crystal & symmetry & theory & theoretical bandgap [eV] \\
\hline
AgBiF4 & I41/amd & r2SCAN+rVV10 & 3.3 \\